Formula  Space group  System  Functional  Remark  Calculated band gap [eV]  experiment
Ta-Nb-W-Cu compound Ta2NbWCu2  Cmmm, orthorhombic  on the lattice of Ta2NbWRu2  HSE12s  -  0.00  -
manganese gallium carbide Mn4GaC  I422, tetragonal  -  HISS  not the ground state; doubtful  0.00  -
kesterite-type Cu2ZnGeTe4  -  +1% biaxial strain in the (110) plane, other dimensions held  HSE06  -  0.68  -
3C-silicon carbide  F-43m, cubic  +1% biaxial strain in the (111) plane, other dimensions held  GFN1-xTB (tight binding)  -  1.91  unstrained SiC (cubic, F-43m): band gap = 2.39 eV (300 K)
barium bismuth oxide Ba5Bi2O2  P4/mmm, tetragonal  -  WC  -  0.29  -
Pb5SnS4Se2  P-3m1  +2.4% biaxial strain in the (11-20) plane  LC-ωPBE  -  4.25  -
barium manganese zinc fluoride BaMnZnF6  P312, trigonal  -  r2SCAN  -  2.81  -
magnesium mercury oxide MgHgO2  R-3m, rhombohedral  +1.2% uniaxial strain along [0001]  DD-RSH-CAM  -  4.02  -
CrAl  Cmcm  -  HSE06  doubtful: it relaxed to a cell whose proportions differ from the given one's by over 8%  0.00  -
PtNiSi2  Pmc21  -  HSE06  -  0.00  -
InGa3P3As  R3m  on the lattice of InGa3P3Sb  TM  -  0.23  -
LaSb2O4Cl  P4/mmm, tetragonal  -  HSE06  -  1.44  -
AlBAs2  R3m, rhombohedral  at 20 GPa  HSE06  -  0.49  -
hafnium gallium nitride Hf5GaN4  I4/m, tetragonal  at 6 GPa  HSE06  -  0.00  -
Pb6CdSTe6  R3m  -1.5% biaxial strain in the (0001) plane  HSE06  -  0.79  -
magnesium cadmium palladium silicide MgCdPd3Si  R3m, rhombohedral  +0.8% uniaxial strain along [1-100]  HSE06  -  0.00  -